Calculated properties

Q: What does RPBE on rescaled r²SCAN geometries give for cleavage fracture on a (111) plane decorated with P_Rh substitutional defects in cubic Rh [Fm-3m] (P areal density 4.0 nm⁻², i.e. 1 per 4 in-plane primitive cells, uncharged cell, interlayer spacing 2.19 Å at the cut) (remark: not checked against measurements)?
A: The ideal work of separation to form two relaxed surfaces is 2.90 J m-2.